Calculated properties

Q: What does HSE give for the (11-20) surface plane of RbSrCO3F (P-6m2) (7.9 Å film)?
A: The IP is 6.48 eV.

Q: What does DFT-LDA give for TiMoN2 (P-3m1)?
A: The DOS within ~0.4 eV of E_F is 0.335 states/eV per atom.

Task: estimate the PET-OMat-S (machine-learned potential) result for Zr3CN (R3c).
Answer: formation energy from the elements -1.10 eV/atom

Q: What does PET-MAD-S 1.6 (machine-learned potential) give for AlSb (F-43m)?
A: The formation energy from the elements is -0.26 eV/atom.
Experimentally, AlSb (F-43m) has a formation enthalpy of -12.034 kcal/mol (298 K).

Task: estimate the r²SCAN result for the (111) surface of PdTe2 (Pa-3) (3.8 Å film).
Answer: avg. NN distance r_NN 2.879 Å, slab thickness between the outermost nuclei 1.846 Å and closest atom–atom distance 2.879 Å

Task: estimate the PBE+D3(BJ) result for a sheet of W3S4Se2 (Cm) (2 layers).
Answer: cleavage energy 0.60 J m⁻²

Q: What does GGA-PBE give for a two-dimensional crystal of Zr2S2TeSe (remark: doubtful: the gap is so narrow that the bands may be crossed or inverted)?
A: The calculated bandgap energy is 0.02 eV.

Q: What does DFT-LDA give for HfZrTiGeO8 (I-4)?
A: The calculated bandgap energy is 3.13 eV.